Simulation summary

La2Au3AgAl4 (C222), In substituting for Al (site 2 of 3), 1 in 12 by r²SCAN -> energy of substitution 0.41 eV
InGa3P3Sb (Pmm2, orthorhombic), arsenic atom occupying an antimony lattice site (As_Sb), 1-in-4 replacement by HSE06 -> energy of substitution -0.67 eV